Simulation summary

tetragonal TiNiPd$_{2}$ in No. 123 was studied in DFT-PBEsol, where its bulk elastic modulus equals 209 GPa.
tetragonal Ti$_{3}$HfCN$_{3}$ in No. 99 was studied in MACE-MPA-0 (machine-learned potential), where its bulk elastic modulus equals 268 GPa.
Within SevenNet-0 (machine-learned potential), hexagonal ScZn$_{2}$ in No. 189 (remark: doubtful: it relaxed to a cell whose proportions differ from the given one's by over 8%) is found to have a bulk elastic modulus of 79 GPa.
tetragonal CdCaTe$_{2}$ in No. 123 was studied in vdW-DF3-opt1, where its bulk elastic modulus equals 46 GPa.
rhombohedral ordered Na$_{0.5}$Li$_{0.5}$SnF$_{3}$ in No. 146 was studied in PET-MAD-S 1.6 (machine-learned potential), where its bulk elastic modulus equals 20 GPa.
orthorhombic Ba$_{2}$Co$_{3}$IrAs$_{4}$ in No. 21 was studied in PET-OMat-S (machine-learned potential), where its bulk elastic modulus equals 66 GPa.
cubic Au$_{7}$Si in No. 225 was studied in DFT-PBEsol, where its bulk elastic modulus equals 163 GPa.
monoclinic ordered Mg$_{0.25}$Zn$_{0.75}$S$_{0.5}$Te$_{0.5}$ in No. 5 was studied in MACE-MPA-0 (machine-learned potential), where its bulk elastic modulus equals 49 GPa.
Within DFT-HSE06, NaPtPS4 in I4/mcm is found to have a bulk elastic modulus of 22 GPa.
Within DFT-PBEsol, orthorhombic Lu$_{2}$HfO$_{5}$ in No. 63 is found to have a bulk elastic modulus of 159 GPa.
Within SevenNet-l3i5+D3(BJ) (machine-learned potential), triclinic Sc$_{2}$SnSi$_{3}$O$_{11}$ in No. 1 is found to have a bulk elastic modulus of 45 GPa.
NbPtMo2S8 in P-6m2 was studied in r2SCAN+D3(BJ), where its bulk elastic modulus equals 53 GPa.